First-principles data

At the PBEsol on r²SCAN geometries level, niobium impurity atoms dissolved in cubic HfN (Fm-3m, #225) (Δμi ≤ 0 and vacancy E_f ≥ 0 as the only bounds on the rich limits, no limits from other compounds) (remark: the same calculation in r2SCAN missed its lab check) shows an equilibrium activation energy for diffusion by the Hf vacancy mechanism, relative to its most stable site (Hf-rich limit) of 6.61 eV and an equilibrium activation energy Q for diffusion via Hf vacancies in the N-rich limit, measured from its lowest-energy site of 4.71 eV. According to r²SCAN-D4/SMD//B3LYP-D4, the aqueous cleavage of the Si-C bond of SiF3-C≡CH (a cluster model of a low-k film, as made or after a plasma) by OH⁻ (1 M etchant, 3 more waters treated explicitly, associative channel, distinct from the lowest-lying path found) (remark: this method missed its lab check; rough, as a constrained structure stands in for a saddle) has a Δ‡G at 25 °C (greatest increase from the reactants or any preceding local minimum) of 78.9 kJ/mol. At the r2SCAN meta-GGA level, an ordered alloy with Cu substituting for 1 of 16 Ru atoms in Ru (P6_3/mmc, #194) (charge-neutral Ru15Cu cell with P-6m2 symmetry, under [0001] uniaxial tensile stress, remaining stresses zero) (remark: run without spin, though a magnetic state lies lower at the highest stress) shows a transverse strain ε_[2-1-10] under an applied tensile strain of 1% of -0.2 %, a transverse strain ε_[2-1-10] under an applied tensile strain of 2.5% of -0.6 %, a transverse strain ε_[2-1-10] under an applied tensile strain of 5% of -1.1 %, a transverse strain ε_[2-1-10] under an applied tensile strain of 7.5% of -1.5 %, a transverse strain ε_[2-1-10] under an applied tensile strain of 8.8% of -1.7 % and a transverse strain ε_[2-1-10] under an applied tensile strain of 10% of -2.0 %. At the r²SCAN+rVV10 level, the band of the Si-O stretch of O bonded to Hf and Si (mixed with the Hf-O stretch of O bonded to Hf and Si; one mode per cell) at the reacting site before the step Hf-O-H* + SiMe3(NMe2) → Hf-O-SiMe3* + HNMe2 (earlier: HfCl4 binds at O-H and loses Cl as HCl, then H2O replaces the grafted group's Cl with OH, releasing HCl (three times)) on α-cristobalite SiO2(101) with 4.9 single silanols per nm² (1.6 nm² cell) shows a bond length averaged over the stretching bonds of 1.608 angstrom, a longitudinal Cartesian force constant between the bonded atoms of 26.6 eV/Å² and a weight of the assigned motion in the band of 52 %.